DFT results

At the r2SCAN level, Gd3NF6 in Imm2 (remark: the magnetic order is undecided) shows a largest atom-resolved magnetic moment of 6.86 Bohr magnetons, a spontaneous magnetization of 0.62 T and an energy by which FM order is favored over the best competing order of -1 meV per magnetic atom.